DFT results

monolayer CuYP2S6 with a CuInP2S6-type structure, P↑, relaxed from a polar initial configuration by r2SCAN+rVV10 (remark: not checked against measurements; another form is lower than the polar one) => shortest Y-S distance (Y with 6 neighbors) 2.70 Å, longest Y-S distance (Y with 6 neighbors) 2.81 Å, Cu-S distance (Cu with 3 neighbors) 2.25 Å